DFT results

[r2SCAN with semicore states] amorphous InGaZnO4 (cooled at 270 K/ps), O atom (bonded to 1 In, 1 Ga and 1 Zn at 1.83 to 2.17 Å), defect-free, quenched sample 1 (remark: such values missed their lab check; a learned potential made the glass): ¹⁷O quadrupolar coupling constant C_Q = 3.75 MHz